Calculated properties

At the GGA-PBE level, NbLaO4 (space group P-4m2) (remark: doubtful) shows a CBM effective mass of 0.65 m_e.